DFT results

r2SCAN+rVV10 predicts that the reaction O-Co(iPr-amd)* + H2 → O-CoH* + HiPr-amd (co-reactant's ligand exchange; following O-H* + Co(iPr-amd)2 → O-Co(iPr-amd)* + HiPr-amd; the grafted Co is bonded to one O and one OH of the surface; iPr-amd = N,N'-diisopropylacetamidinato) on OH-terminated α-cristobalite SiO₂(101), 4.9 single SiOH/nm² (1.63 nm² cell) (remark: the reference surface isn't in its lowest form; the reference surface relaxed to a lower form) has a length of the new Co-H bond in the product of 1.55 Å.